Calculated properties

r2SCAN meta-GGA run on hexagonal Cu2LaSi (P63/mmc, no. 194) finished: formation energy = -0.42 eV/atom
r²SCAN+rVV10 shifted to the HSE06 gap run on monoclinic SnNpK2Se4 (P2/m, no. 10) finished: refractive index at long wavelengths = 2.74, electronic permittivity = 7.48, refractive index at 589 nm = 2.80, birefringence at long wavelengths = 0.625, birefringence at 589 nm = 0.631, onset of direct absorption at 1 per μm = 1.10 eV
r2SCAN meta-GGA run on CuAu3In (Pmmn) finished: nearest neighbours (Cu–Au) = 2.60 Å, nearest neighbours (Au–In) = 2.79 Å
r2SCAN meta-GGA run on hexagonal FeNiLa3S7 (P63, no. 173) finished: hole mass (in the ab plane) = 3.9 m_e, hole mass (along c) = 1.6 m_e